crystal & space group & case & functional & result \\
\hline
ReWS$_{3}$Te & #156 & - & PBE+D3(BJ) & crystal density 8.826 g cm⁻³; average nearest-neighbour interatomic distance 2.458 Å; a-axis lattice constant 3.175 Å; cell parameter along the c axis 12.79 Å; average nearest-neighbor distance at the 6-coordinate W site 2.413 Å \\
CuPt2FeO4 & C2/m & +1.5% biaxial strain in the (010) plane & DFT-PBE & magnetic moment per atom 0.1 Bohr magnetons per atom \\
AlGa$_{2}$InO$_{6}$ & #8 & - & DFT-PBEsol & a-axis lattice constant 12.42 Å; b 3.095 Å; cell parameter along the c axis 5.919 Å; crystal density 5.658 g cm⁻³; average nearest-neighbour interatomic distance 1.880 Å; lattice parameter β (conventional cell) 103.3 ° \\
Sc$_{2}$YN$_{3}$ & #63 & under uniaxial strain of -2.25% in the [010] direction & DFT-r2SCAN & electron effective mass 0.40 m_0 \\